Calculated properties

compound	space group	theory	K<sub>0</sub> [GPa]
VMo2NbC4	Cmmm	PET-MAD-S 1.6 (machine-learned potential)	264
ScTiCu<sub>4</sub>GeAl	P4/mmm	PET-OMAD-S (machine-learned potential)	118